We ran HSE06 on the (11-20) facet of AlGaNP [P3m1, No. 156] (5.3 Å film) and found that its EA is 3.9 eV.